rev-vdW-DF2//r2SCAN+rVV10 run on amorphous SiO2 with 4.1 OH per nm², reaction [C4H12NSi]* + Mo(cht)(CO)3 → [C4H12NSi]Mo(cht)(CO)2* + CO (Mo(cht)(CO)3 = tricarbonyl(cycloheptatriene)molybdenum) at a full inhibitor layer of bis(dimethylamino)dimethylsilane (bound by SiMe2(NMe2)2 + H* → SiC4H12N* + C2H7N; 2.1 per nm²), less one molecule per cell,, 1.45 nm² cell (remark: not checked against measurements; a lower path may exist; from a constrained structure, not a true saddle; one patch of a glass that a learned potential made; the constraint may raise the top; the reference layer relaxed to a lower form; the slab has a lower form) finished: transition-state energy (relative to the separated reactants) = 1.32 eV, activation barrier (from the adsorbed state) = 2.05 eV
r2SCAN+rVV10 run on amorphous Al2O3 with 7.2 OH/nm², reaction Mo(cht)(CO)3 → Mo(cht)(CO)2* + CO (Mo(cht)(CO)3 = tricarbonyl(cycloheptatriene)molybdenum) at a full inhibitor layer of acetylacetone (enol) (bound by Hacac + OH* → C5H7O2* + H2O; 3.6 per nm²), lateral cell area: 1.11 nm² (remark: not checked against measurements; a surface atom is drawn up, over an unknown barrier; an unconfirmed saddle; one patch of a glass that a learned potential made; the slab has a lower form) finished: transition-state energy (relative to the separated reactants) = 2.02 eV, activation barrier (from the adsorbed state) = 2.71 eV, shift of the transition-state energy by the inhibitor (inhibited less uninhibited surface, each at its best site) = 1.83 eV
rev-vdW-DF2//r2SCAN+rVV10 run on W(110) (clean surface), reaction Ru(EtCp)2 → C14H17Ru* + H* (by C-H scission; Ru(EtCp)2 = bis(ethylcyclopentadienyl)ruthenium) at a full inhibitor layer of acetylacetone (enol) (bound by Hacac → C5H7O2* + ½ H2; 2.7 per nm²), lateral cell area: 1.48 nm² (remark: not checked against measurements; an unconfirmed saddle) finished: transition-state energy (relative to the separated reactants) = 1.37 eV, activation barrier (from the adsorbed state) = 2.04 eV, shift of the transition-state energy by the inhibitor (inhibited less uninhibited surface, each at its best site) = 4.83 eV
rev-vdW-DF2//r2SCAN+rVV10 run on bare TiN(100), reaction MoO2Cl2 → MoO2Cl* + Cl* at a full inhibitor layer of HCOOH (bound by HCOOH → CHO2* + ½ H2; 5.6 per nm²), 1.78 nm² cell (remark: not checked against measurements; from a constrained structure, not a true saddle; the inhibitors move aside, over an unknown barrier) finished: transition-state energy (relative to the separated reactants) = 1.50 eV, activation barrier (from the adsorbed state) = 1.97 eV, shift of the transition-state energy by the inhibitor (inhibited less uninhibited surface, each at its best site) = 4.76 eV
r2SCAN+rVV10 run on amorphous Si3N4 with 4.3 NH2 and 4.3 NH per 100 Å² of surface, reaction [C2F3O2]* + Mo(CO)6 → [C2F3O2]Mo(CO)5* + CO at a full inhibitor layer of CF3COOH (bound by CF3COOH + NH2* → C2O2F3* + NH3; 3.4 per nm²), lateral cell area: 1.16 nm² (remark: not checked against measurements; its edge-sharing tetrahedra may be unusually reactive; one patch of a glass that a learned potential made; the slab has a lower form) finished: transition-state energy (relative to the separated reactants) = 0.81 eV, activation barrier (from the adsorbed state) = 1.51 eV, reaction energy (from the separated reactants to the adsorbed products) = 0.58 eV, reaction energy (from the separated reactants to the separated products) = 0.59 eV
r2SCAN+rVV10 run on Ru(0001) (clean surface), reaction TiCl4 → TiCl3* + Cl* at a full inhibitor layer of butanethiol (bound by BuSH → C4H9S* + ½ H2; 5.7 per nm²), less one molecule per cell,, lateral cell area: 1.57 nm² (remark: not checked against measurements; the inhibitors move aside, over an unknown barrier; the top may be a constrained point on the way into the layer) finished: transition-state energy (relative to the separated reactants) = -0.10 eV, shift of the transition-state energy by the inhibitor (inhibited less uninhibited surface, each at its best site) = 3.23 eV
optB88-vdW//r2SCAN+rVV10 run on bare Cu(111), reaction Ru(tmm)(CO)3 → Ru(tmm)(CO)2* + CO* (Ru(tmm)(CO)3 = tricarbonyl(trimethylenemethane)ruthenium) at a full inhibitor layer of trichloro(propyl)silane (bound by Si(nPr)Cl3 → SiC3H7Cl2* + Cl*; 2.0 per nm²), less one molecule per cell,, 1.48 nm² cell (remark: not checked against measurements; a higher saddle may lie on the way; the inhibitors move aside, over an unknown barrier) finished: transition-state energy (relative to the separated reactants) = -0.19 eV, activation barrier (from the adsorbed state) = 0.44 eV, shift of the transition-state energy by the inhibitor (inhibited less uninhibited surface, each at its best site) = -0.15 eV